Calculated properties

Calculations on the gas-phase reaction AlMe2Cl(CO) → AlMe2Cl + CO with PBE0-D3(BJ) yield a reactant Al-C distance to the leaving group of 2.231 Å, a total Wiberg-Mayer bond order to the leaving ligand of 0.45, a relaxed force constant of the dissociating bond of 42 N/m, a Bader charge of the leaving ligand in the reactant of -0.04 e and an electronic dissociation energy to unrelaxed fragments of 50 kJ/mol. With r2SCAN molecular dynamics, we obtain for one impact of a neutral 50 eV Ar atom on bare Cu(111) (incident along the normal, aimed at a point 0.1 Å from the highest Cu atom, on a line that passes 0.10 Å from Cu at the top and 1.36 Å from Cu 2.1 Å below the top, slab at 0 K, depths below the host's highest atom, negative above it) (remark: one trajectory, not a mean) a change in potential energy ΔU at t = 31.4 fs of 12.29 eV, a change in potential energy ΔU at t = 44.1 fs of 10.66 eV, a change in potential energy ΔU at t = 58.1 fs of 21.08 eV, a change in potential energy ΔU at t = 70.9 fs of 18.80 eV, a change in potential energy ΔU at t = 83.8 fs of 21.78 eV and a change in potential energy ΔU at t = 124.9 fs of 26.92 eV. Calculations on the formation of Ta(HBr)(NH2)* from Ta(NH3)Br* on the N-terminated (10-11) facet of ε-phase TaN with rev-vdW-DF2 (remark: this method missed its lab check) yield an energy barrier for the surface reaction from the adsorbed initial state of 1.98 eV. Calculations on a C atom (in C5H8O2; bonded to 3 H and C; one of 2 alike) of reacted acetylacetone (enol) (inserted into a surface Si-Si bond) on silicon (100) surface (2×1) whose dimers each carry one hydrogen atom and one NH2 group, with all the groups on the same side of the row (adsorbed at an areal density of 0.85/nm²) with PBEsol ΔSCF on r2SCAN+rVV10 geometries (remark: other products may be lower) yield a C 1s BE (vs. E_vac of the adsorbate-free surface, one-point calibration to experiment) of 289.38 eV. With DFT-r2SCAN, we obtain for an In atom (with a share of the trapped electrons; neighbours O at 2.19, 2.23, 2.35 and 2.36 Å; nearest metal Zn at 2.69 Å; 3.23 Å from the defect) at interstitial H (charge -1; as a hydroxyl; nearest metals Ga at 2.5 Å, In at 2.6 Å, Zn at 2.8 Å, Zn at 2.9 Å and In at 3.1 Å) in InGaZnO4 (amorphous) (remark: a learned potential made the glass; it may ionize in a larger cell; metals trap two of the electrons, and in HSE06 such forms are almost never as stable as charge +1) a Δn_s in the atomic sphere relative to the same atom without the defect of 0.18. Calculations on the (V_O–H_i) defect complex in beta-gallium(III) oxide (oxygen site having 4 gallium neighbours, mean distance 2.01 Å, excess of spin-up over spin-down worth 0 μB at charge +3 and 1 μB at charge +2, charge +2 relaxed to a metastable form) with DD-r2SCAN (remark: one charge is never the lowest (negative U); the pair isn't bound at some charges; from an extrapolated curve; such barriers missed their lab check, and real ones can be far lower) yield a classical electron capture barrier at charge +3 from the configuration coordinate diagram of 0.03 eV and a Marcus activation energy for electron capture by the defect in charge state +3 of 0.00 eV. With DFT-HSE06, we obtain for V_O with added H near the a-Al2O3/a-SiO2 interface (distance from interface 1 into the amorphous Al2O3: 1.2 Å) (remark: one site in one model; a metastable level; this method missed its lab check) a 0/-1 trap level above the valence band edge of amorphous Al2O3 of 3.55 eV. Calculations on the surface reaction HCN_ads → CN_ads + H_ads on NiSi(111), Ni/Si termination with harmonic transition-state theory on rev-vdW-DF2 (remark: this method missed its lab check on barriers) yield a log10 k_fwd (s⁻¹) at 200 °C of 0.1, a log10 k_fwd (s⁻¹) at 300 °C of 2.5, a log10 k_fwd (s⁻¹) at 400 °C of 4.2, a log10 of the reverse rate coefficient in s⁻¹ per surface site at 300 °C, for unit coverages of the reacting species of 4.8 and a log₁₀ of the surface reaction probability per collision from the gas phase at 300 °C of 0.0. Calculations on the aqueous cleavage of the Si-Si bond of Si(OH)-Si across the dimer of a nine-atom cage cut from Si(100) and capped with H (a cluster model of silicon) by water (adduct-free direct route in pure H₂O, 3 explicit waters in addition to the reactants) with ωB97M-V/SMD//B3LYP-D4 (remark: this method missed its lab check) yield a Gibbs energy change ΔG for forming the prereaction complex from the separated reactants at 25 °C of 10.6 kJ/mol, a free energy of the first transition state (Si–O bond formation, Si–Si bond breaking and hydrogen transfer) with respect to the isolated reactants at 25 °C of 77.8 kJ/mol, a G(intermediate) − G(separated reactants) at 25 °C (bond broken, new group on the center) of 58.0 kJ/mol, a ΔG‡ of TS2 (2 H transfers) measured from the separated reactants at 25 °C of 66.9 kJ/mol and a Gibbs free energy of the product complex relative to the separated reactants at 25 °C of -78.4 kJ/mol. With r2SCAN + Landauer transport, we obtain for the Σ57 (558)[1-10] symmetric tilt grain boundary in bcc Mo (remark: this method missed its lab check; may not be converged) a specific resistance of 0.699 fΩ m², a 1 − T̄ (T̄ = mean electron transmission probability) of 45.7 % and a Landauer conductance divided by cross-sectional area of 0.6527 ×10¹⁵ S/m². Calculations on single Ta atom on unsupported 1H-phase MoS2 monolayer with a Mo vacancy and three of the S atoms bonded to it also missing, cut from the upper face (adsorption from the upper side, 77 sheet atoms per supercell) with r2SCAN+rVV10 yield a highest occupied level relative to vacuum on the atom side of -6.01 eV and a LUMO level, with the atom-side vacuum level as zero of -5.74 eV. Calculations on the gas-phase dissociative electron attachment e⁻ + ZrEtCl → ZrEt⁻ + Cl with B2GP-PLYP-D3(BJ)//ωB97X-D3(BJ) (remark: not checked against measurements; a ground state's spin is unsure; spin-contaminated) yield a 0 K thermochemical threshold energy of 4.77 eV. Calculations on the reaction Al(acac)3* → Al vacancy + Al(acac)3(g) at a top Al atom (originally bonded to 3 F and 3 O) on F-terminated α-Al2O3(0001) (10.2 F/nm²) (restructured surface, 1.37 nm² supercell) with ωB97M-V//r2SCAN+rVV10 (remark: not checked against measurements; a state may be metastable; crowded by its periodic images; the starting site has a lower form; the surface has many rebuilt forms, and lower ones may exist) yield an energy required for desorption of the etch product of 5.79 eV. Calculations on gaseous W(OtBu)5 with ωB97M-V//PBE0-D3(BJ) yield a spin multiplicity of the lowest-energy spin state of 2. With PBEsol on HSE06 geometries, we obtain for the model's 10 Si atoms bonded to two O and two Si in the Si in a stack of Al-doped HfO2/SiO2 on Si(001) (remark: atoms' shifts narrowly missed their lab check; one small model of the interface; the frozen core made Si's shifts 12% too large in test molecules) an average initial-state Si 2p core-level shift relative to the mean binding energy inside the silicon of 0.89 eV, an initial-state Si 2p XPS shift (minimum, referenced to the average peak position inside the Si) of 0.70 eV and a maximum initial-state Si 2p core-level shift relative to the mean line inside the Si of 1.31 eV. Calculations on H adatom on CsCl-type NiAl(110), one per surface cell (A = 93 Å² per surface cell) with PBEsol + Boltzmann transport (remark: the same calculation in r2SCAN missed its lab check on pure metals) yield a diffuse scattering fraction 1 - p (0 for specular scattering) of 0.295, a thickness-normalized surface resistivity contribution, Δρ·t per surface, thick film, current-direction average of 4.07 μΩ cm nm, a Δρ·d per surface, thick-film limit, I ∥ [001] of 3.56 μΩ cm nm, a Δρ·d per surface, thick-film limit, I ∥ [1-10] of 4.56 μΩ cm nm, a non-specular (diffuse) scattering cross section per defect of 9.6 Å² and an added resistivity × thickness versus the clean surface, scaled to one defect per nm² of 1.32 μΩ cm nm. Calculations on the reaction AlMe2(OiPr) → AlMe(OiPr)* + Me* (AlMe2(OiPr) = isopropoxodimethylaluminium) at a full inhibitor layer of acetic acid (bound by AcOH → C2H3O2* + ½ H2; 7.4 per nm²), less one molecule per cell, on clean tungsten (110) surface (1.48 nm² surface unit cell, gas-phase pressure of 10 Pa) with transition-state theory on r2SCAN+rVV10 (remark: not checked against measurements; from a constrained structure, not a true saddle; the inhibitors move aside, over an unknown barrier; with estimated vibrations) yield an Arrhenius activation energy of the reaction from the adsorbed state at 250 °C of 1.20 eV, a log10(ν / s⁻¹) of the reaction out of the adsorbed state at 250 °C of 10.7, a log10 k_fwd (k_fwd in s⁻¹, adsorbed reactant) at 250 °C of -0.8, a log10(k_rev/s⁻¹) at 250 °C of -3.2 and a log10 of the reaction probability per impingement at T = 250 °C of -15.1. With HISS, we obtain for a carbon dangling bond with three silicon back bonds near the interface between SiO2 and the polar surfaces of 4H-SiC (0.8 Å into the 4H-SiC from interface 2, the C face, (000-1), of 4H-SiC against SiO2, total charge 0, reaction: C• + NH3 → C-NH2 + H) (remark: one path at one site in one model; not checked against measurements) an initial-state energy relative to the isolated neutral dangling bond and gas-phase NH3 of -0.61 eV, a relative energy of the transition state (zero: separated neutral dangling bond and NH3 gas molecule) of 3.08 eV and an energy change from the isolated neutral dangling bond and gaseous NH3 to the final state of 1.80 eV. Calculations on an O atom (neighbours Zn at 1.97 Å (which has 4 O), In at 2.15 Å (6 O), In at 2.17 Å (6 O); H at 2.26 Å; 2.26 Å from the defect) at interstitial H (charge 0; as H on metal; nearest metals Zn at 1.7 Å, In at 2.5 Å, Zn at 3.1 Å, In at 3.1 Å and In at 3.3 Å) in a-In–Ga–Zn–O with cation ratio In:Ga:Zn = 5:1:6 with DFT-r2SCAN (remark: a learned potential made the glass; the structure isn't a minimum in HSE06; this form is never the stable one in HSE06) yield a N_s↑ − N_s↓ in the atom's PAW sphere of 0.007 electrons and a p spin population ρ_p inside the atom's PAW sphere of 0.205 electrons. With DFT-r2SCAN, we obtain for W-for-Si substitution at the CSL interface of tetragonal WSi2(110) and TiN(111) (N-terminated) (interface supercell with 4:9 surface cells, twist 0.2°, TiN strain components 1.2% and 0.4%, 1 antisite atom per 0.71 nm²) (remark: not checked against measurements; an idealized interface, with no sites tried inside the TiN) a free-surface segregation energy from a substitutional site in bulk WSi2 (negative if bound) (antisite atom on the TiN fracture surface) of -2.18 eV. Calculations on B33 TiNi in Cmcm (r2SCAN structure, axes a < c < b) with LAK + Boltzmann transport with a constant relaxation time (remark: the same calculation in r2SCAN missed its lab check on Hall coefficients for a constant mean free path) yield a normal Hall coefficient at 295 K (low field along a, negative for n-type conduction) of -6.57 ×10⁻¹⁰ m³/C, a low-field ordinary Hall constant at 295 K for a field applied along the b direction (positive if hole-like) of -0.271 ×10⁻¹⁰ m³/C, an initial slope dρ_H/dB of the ordinary Hall resistivity at 295 K for B ∥ c (negative if electron-like) of -3.32 ×10⁻¹⁰ m³/C and an ordinary Hall coefficient R_0 in the weak-field limit at 295 K, averaged over directions (negative for electron-like carriers) of -3.39 ×10⁻¹⁰ m³/C. Calculations on Al–Sb bond cleavage in Al(OH)2(H2O)-SbH2 (a cluster model of AlSb) by OH⁻ in aqueous solution (explicit solvation by 3 extra waters, 1 molar etchant, hydrolytic mechanism) with PBE0-D3(BJ)/SMD//B3LYP-D4 (remark: this method missed its lab check; the metal has fewer neighbors than in many solids, so may react far more easily than its film; the metal may hold too few waters; ωB97M-V's barriers on metals are below measured ones) yield a ΔG‡(25 °C, largest rise from reactants or any earlier minimum) of 9.4 kJ/mol and a log10 of the reaction rate per bond in 1/s from the Eyring equation at 25 °C with 1 M etchant of 11.1. Calculations on the reaction Co* + CH3COOH(g) → Co(CH3COO)* + 0.5 H2(g) at the added Co atom (originally bonded to 3 Co) on (0001) surface of cobalt with one adatom (cell area 1.31 nm²) with RPBE//r2SCAN+rVV10 (remark: not checked against measurements) yield a ΔE_rxn for the ligand-uptake step of -0.54 eV. Calculations on tetragonal P42/nmc Hf0.5Zr0.5O2 with Al substituting 6.25% of the cation sites and charge-compensating vacancies on 1.56% of the O sites (in-plane lattice fixed to the polar phase's (111) plane at +3% biaxial strain, most stable orientation of this phase, one Hf15Zr15Al2O63 special quasirandom structure) with DFT (LDA) (remark: the same calculation in r2SCAN+rVV10 missed its lab check; the tetragonal cell is distorted, and is tetragonal only on average) yield a mean strain-clamped static permittivity, electronic plus ionic of 35.9, a static permittivity normal to the film at fixed strain, with its fourfold axis at about 55° to the film's normal of 26.6, an ε_min^S (static, smallest principal value) of 19.0, an intermediate principal low-frequency dielectric constant at constant strain, ionic plus electronic of 31.3 and a maximum principal value of the clamped static dielectric tensor (constant strain) of 57.3.